| formula | space group | system | method | remark | result |
|---|---|---|---|---|---|
| BiInK2Br6 | R3 | - | r2SCAN meta-GGA | - | mean electron mass 0.56 electron masses |
| AlBAs2 | R3m | - | DFT (PBEsol) | - | shear modulus (Hill average) 56.16 GPa; Young's modulus (Hill average) 139.8 GPa; elastic constant C11 167.7 GPa; elastic constant C12 43.50 GPa; elastic constant C13 45.51 GPa |
| β-GaS | P63/mmc | under uniaxial strain of -0.75% in the [11-20] direction | HSE06+D3 | - | mean electron mass 0.50 electron masses |
| C2N4O4Te3 | C2/c | - | HSE06+D3 | - | shortest distance from O to its first shell of neighbours 1.226 Å; longest distance from O to its first shell of neighbours 1.242 Å |
| CsGeSbI6 | P312 | - | TASK | doubtful | hole mass (harmonic mean over directions) 8.976 m_e |
| Sn3In2Ag3 | R-3m | - | MACE-MPA-0 (machine-learned potential) | - | bulk modulus 48 GPa |
| Zn3Au2Sc2 | C2/m | under biaxial strain of +2.4% in the (100) plane, other dimensions fixed | PET-OMAD-S (machine-learned potential) | - | energy relative to the unstrained cell 13.60 meV/atom; mean in-plane stress, positive in tension 4.981 GPa |
| Al2Zr2TeSe | P4mm | -1% biaxial strain in the (110) plane | r2SCAN meta-GGA | - | lattice constant a 4.596 Å; lattice constant c 6.292 Å; density 5.538 g/cm³; mean distance to the nearest neighbour 2.673 Å; shortest distance from Se to its first shell of neighbours 2.528 Å; longest distance from Se to its first shell of neighbours 3.311 Å |
| Rh2CoFe5 | P42/mmc | - | r2SCAN meta-GGA | doubtful: it includes the strain energy of another functional's geometry | energy relative to the I4/mmm order -10.38 meV/atom |
| Ag3Ti3Hf3Hg2Mg | Cmm2 | under uniaxial strain of -0.5% in the [010] direction | HSE06 hybrid DFT | - | theoretical band gap 0.00 eV |
| Pt3TcO6 | Cmmm | under biaxial strain of +3% in the (010) plane, other dimensions fixed | r2SCAN meta-GGA | - | theoretical band gap 0.00 eV |
| C4H6N2Te2Ge | Pmmn | at 1 GPa | r2SCAN+rVV10+SOC | - | theoretical band gap 2.59 eV |
| Ag2YAsO4 | P2/m | on the lattice of Na2YAsO4 | LAK | - | density of states within about 0.2 eV of the Fermi level 0.017 states/eV per atom |
| CH2As4 | P1 | - | DFT-LDA | doubtful | mean electron mass 0.36 electron masses |
| In4GaAlAs6 | Cm | -0.8% biaxial strain in the (001) plane | r2SCAN meta-GGA | - | energy relative to the unstrained cell 1.423 meV/atom; mean in-plane stress, positive in tension -1.055 GPa |
| MoCo2B4 | Immm | - | LAK | - | density of states within about 0.2 eV of the Fermi level 0.250 states/eV per atom |